Calculated properties

1. K₂Lu₄TaNbO₁₂ [Cm]: r2SCAN meta-GGA highest zone-centre vibration of the computed cell 815.3 cm⁻¹, energy of mixing from KLu2NbO6 and KLu2TaO6 in the C2/m structure 0.006 meV/atom
2. In₂SbTe [P4/mmm]: r2SCAN meta-GGA formation energy -0.25 eV/atom
3. Ba₃SrNi₄Si₄ (barium strontium nickel silicide) [I4mm]: BEEF-vdW formation energy -0.47 eV/atom
4. AuSiP₂ [P4̄m2]: RPA@r²SCAN formation energy -0.02 eV/atom